Simulation summary

1. W2Ni3B in #194: DFT-r2SCAN elastic shear modulus 123 GPa, Young's modulus (Y) 324 GPa